Task: estimate the r²SCAN+rVV10 result for Hf(HPO4)2·H2O in P21/c.
Answer: number of electrons in occupied 2p states per O atom 5.0 and O 2p-band center vs. VBM (occupied states) -2.74 eV

Task: estimate the r2SCAN result for Sc3RhZn in Cmcm.
Answer: number of electrons in occupied 3d states per Sc atom 1.9, barycentre of the filled part of the Sc 3d band referenced to the Fermi energy -1.65 eV, number of electrons in occupied 4d states per Rh atom 8.4, barycentre of the filled part of the Rh 4d band referenced to the Fermi energy -2.75 eV, number of electrons in occupied 3d states per Zn atom 9.9 and barycentre of the filled part of the Zn 3d band referenced to the Fermi energy -7.45 eV

Task: estimate the r2SCAN result for NaTl in P6_3/mmc.
Answer: number of electrons in occupied 6s states per Tl atom 1.4, barycentre of the filled part of the Tl 6s band referenced to the Fermi energy -6.84 eV, number of electrons in occupied 6p states per Tl atom 2.3 and barycentre of the filled part of the Tl 6p band referenced to the Fermi energy -2.30 eV

Task: estimate the r2SCAN result for ordered Ga0.5Al1.5O3 in R-3.
Answer: number of electrons in occupied 4s states per Ga atom 0.5, Ga 4s-band center vs. VBM (occupied states) -5.75 eV, number of electrons in occupied 4p states per Ga atom 0.8, Ga 4p-band center vs. VBM (occupied states) -3.71 eV, number of electrons in occupied 3p states per Al atom 0.7 and Al 3p-band center vs. VBM (occupied states) -3.62 eV

Task: estimate the r2SCAN result for La2YAu in P4mm.
Answer: number of electrons in occupied 5d states per La atom 2.3, barycentre of the filled part of the La 5d band referenced to the Fermi energy -1.00 eV, number of electrons in occupied 4f states per La atom 0.1, barycentre of the filled part of the La 4f band referenced to the Fermi energy -0.73 eV, number of electrons in occupied 4d states per Y atom 2.0 and barycentre of the filled part of the Y 4d band referenced to the Fermi energy -1.69 eV

Task: estimate the r²SCAN+rVV10 result for Y2Ag2Te3Se in Cm.
Answer: number of electrons in occupied 4d states per Ag atom 9.9, Ag 4d-band center vs. VBM (occupied states) -4.20 eV, number of electrons in occupied 4d states per Y atom 1.9, number of electrons in occupied 5s states per Te atom 1.7, Te 5s-band center vs. VBM (occupied states) -11.20 eV and number of electrons in occupied 5p states per Te atom 4.7

Task: estimate the r2SCAN result for BaInGa3 in I4mm.
Answer: number of electrons in occupied 5p states per Ba atom 5.9, barycentre of the filled part of the Ba 5p band referenced to the Fermi energy -13.87 eV, number of electrons in occupied 5s states per In atom 1.1, barycentre of the filled part of the In 5s band referenced to the Fermi energy -5.97 eV, number of electrons in occupied 5p states per In atom 2.3 and barycentre of the filled part of the In 5p band referenced to the Fermi energy -3.03 eV

Q: What does r2SCAN give for Ag5Zn2Ga12 in C2/m?
A: The number of electrons in occupied 4d states per Ag atom is 9.7, the barycentre of the filled part of the Ag 4d band referenced to the Fermi energy is -5.63 eV, the number of electrons in occupied 3d states per Zn atom is 10, the barycentre of the filled part of the Zn 3d band referenced to the Fermi energy is -7.56 eV, the number of electrons in occupied 4s states per Ga atom is 1.3 and the barycentre of the filled part of the Ga 4s band referenced to the Fermi energy is -6.00 eV.